Simulation summary

Crystal & Space group & System & Theory & Remark & Result & expt. \\
\hline
ZnGaInO$_4$ & R3m & +3% uniaxial strain along [0001] & GGA-PBEsol & - & calculated minimum direct band gap 1.027 eV & unstrained ZnGaInO4 (R-3m): band gap 3.5 eV (single crystal) \\
MnS & P6$_3$/mmc & - & HSE & - & highest spin moment of any atom 4.296 μB & MnS (α, Fm-3m): ordered moment 5 μB (for Mn, 4.2 K) \\
Si$_5$Ge$_3$ & P$\bar{4}$3m & at 0.5 GPa & Tersoff (force field) & - & V/N 20.8 Å3/atom & - \\
TiZrSn$_2$O$_6$ & Amm2 & - & GGA-PBE & - & calculated density 5.389 g/cc; average nearest-neighbour interatomic distance 2.000 Å; unit-cell parameter a 3.934 Å; b-axis length 7.882 Å; lattice parameter c 9.390 Å; mean distance d$_{avg}$ of the 12 nearest atoms from the Sn site 2.918 Å & - \\
GaBNAs & P$\bar{6}$m2 & - & PET-MAD-S 1.6+D3(BJ) (machine-learned potential) & - & enthalpy of formation 0.02 eV/atom & - \\
SnSiO$_4$ & Cmmm & - & LDA+U & - & Debye temperature derived from elastic moduli 711.6 K & - \\
HfZrGe2O8 & Pm & - & GGA-PBE & - & mean distance d$_{avg}$ of the 5 nearest atoms from the Ge site 1.864 Å & - \\
CdZn3S4 & Pm & -1.6% biaxial strain in the (100) plane & GGA-PBEsol & without LO-TO splitting & ω$_{max}$(Γ) 350 cm-1 & - \\